| Crystal | Case | Method | Remark | Result |
|---|---|---|---|---|
| vanadium aluminum carbide (0001) [P6_3/mmc]/lanthanum fluorosulfide (001) [P4/nmm] Schottky contact | - | r2SCAN+rVV10 with HSE06 band edges | this method failed a lab check: a barrier's change between two metals on one substrate | Φ_Bn -0.14 eV; Φ_Bp 2.50 eV |
| ScRh3(110) [Pm-3m]/tin dioxide (110) [P4_2/mnm] Schottky contact | - | r2SCAN+rVV10 with HSE06 band edges | this method failed a lab check: a barrier's change between two metals on one substrate | Φ_Bn -0.32 eV; Φ_Bp 3.17 eV |
| NbMnGe on 4H-SiC(0001) | - | r2SCAN with HSE06 band edges | this method failed its lab check | Φ_Bn 1.48 eV; Φ_Bp 1.65 eV |
| NiSi(010)/Si(001) interface with Se substituted for Si | 1.69×10¹⁴ per cm² | r2SCAN | a lone dopant may differ; an idealized interface; this method failed its lab check | electron SBH 0.27 eV; p-type Schottky barrier height 0.51 eV |
| 1L molybdenum disulfide/vanadium ditelluride | - | r2SCAN+rVV10 with HSE06 band edges | this method failed a lab check: a barrier's change between two contacts, against spectra | Φ_Bn 0.719 eV; Φ_Bp 1.359 eV |
| ScCu2Ga/H-terminated diamond(111) interface | - | r2SCAN with HSE06 band edges | this method failed its lab check | Φ_Bn 4.82 eV; Φ_Bp 0.47 eV |
| VAu2/gallium arsenide (100) interface | - | r2SCAN with HSE06 band edges | this method failed its lab check | Φ_Bn 0.70 eV; Φ_Bp 0.53 eV |
| 1L h-BN/titanium diselenide | - | r2SCAN+rVV10 with HSE06 band edges | - | Φ_Bn 4.314 eV; Φ_Bp 1.307 eV |
| Cu2SnTe3(010) [Imm2]/PrSF(001) [P4/nmm] Schottky contact | - | r2SCAN+rVV10 with HSE06 band edges | this method failed a lab check: a barrier's change between two metals on one substrate; 4f levels left out | Φ_Bn 0.02 eV; Φ_Bp 2.06 eV |
| a-Sc0.7Er0.3O1.5 gate dielectric on gallium nitride | - | r2SCAN with hybrid band edges | a learned potential made the glass; this method failed a lab check: barrier for electrons; 4f levels left out | conduction band offset ΔE_c (positive if lower in the semiconductor) 1.648 eV |
| gold/H-terminated diamond(111) interface | - | r2SCAN with HSE06 band edges | this method failed its lab check | Φ_Bn 4.83 eV; Φ_Bp 0.47 eV |
| PrMg(110) [Pm-3m]/silicon nitride (10-10) [P31c] Schottky contact | - | r2SCAN+rVV10 with HSE06 band edges | this method failed a lab check: a barrier's change between two metals on one substrate; 4f levels left out | Φ_Bn 3.83 eV; Φ_Bp 2.32 eV |